First-principles data

Within PBEsol, CuNb3O8 (P-1) is found to have a crystallographic density Dx of 4.76 g/cm^3 and an energy above the lowest-energy combination of other phases of 20 meV per atom.

Sr2Sn (Pnma) was studied in r²SCAN, where its net magnetization equals 0.00 Bohr magnetons per atom.